When the (010) surface of Sr2SiO4 in Fddd (7.6 Å film) is calculated with HISS (remark: doubtful: it includes the strain energy of another functional's geometry), the surface energy γ is 1.2 J/m2.

When the Al_{Zn} defect (site 1 of 4) in monoclinic Zn₄HgMgTe₆ in Cm, monoclinic (doped with 25% aluminum) is calculated with GGA-PBEsol, the calculated maximum gap around the Fermi energy is 0.642 eV and the calculated energy gap between occupied and unoccupied states is 0.000 eV.

We ran GGA-PBEsol on tetragonal AgZr₄ (101) in I4/m, tetragonal (10.7-Å-thick slab) and found that its surface energy γ is 2.0 J/m2.

When tetragonal Ti₅Se₄ (110) in I4/m, tetragonal (20.3-Å-thick slab) is calculated with HSE03, the E_vac − E_F is 3.6 eV.

When tetragonal GaNiZr₄ (101) in P4/mcc, tetragonal (8.2-Å-thick slab) is calculated with r2SCAN-L, the near-Fermi-level density of states (DOS, window half-width ≈ 0.2 eV) is 1.117 states/eV per atom.

When HfBi2Sb in Cmc21 is calculated with PET-OMat-S (machine-learned potential), the Voigt–Reuss–Hill shear modulus is 28.43 GPa, the Young's modulus (Voigt–Reuss–Hill average) is 74.94 GPa, the frequency of the highest optical mode at Γ in the computed cell is 136.1 cm^-1, the excess enthalpy over a mechanical mixture of Cmcm HfBi₃ and Cmcm HfSb₃ is 0.628 meV per atom, the ν_VRH is 0.318 and the v_L (polycrystal) is 3.118 km s⁻¹.

When tetragonal TlNaO₂ (101) in I4₁/amd, tetragonal (8.5-Å-thick slab) is calculated with HSE, the E_vac − E_CBM is 3.1 eV.

When monoclinic Ir₄Co₄RhTi₃ in P2/m, monoclinic is calculated with r2SCAN+rVV10, the E_f is -0.5 eV/atom.